Simulation summary

At the LAK + defect scattering theory level, interstitial N next to a vacancy of Mo in Mo5Si3 (space group I4/mcm) (vacancy on the 16k Mo site, in a hole beside the vacant site) (remark: not checked against measurements) shows a direction-averaged residual resistivity per atomic percent in the dilute limit of 59.8 μΩ cm per at.%.
According to PBEsol + defect scattering theory, the reconfigured defect derived from O substituting for Li in cubic lithium aluminide (space group #227) (remark: not checked against measurements; a host atom left its site as it relaxed) has a Δρ0/c in the dilute limit of 78.0 μΩ cm per at.%.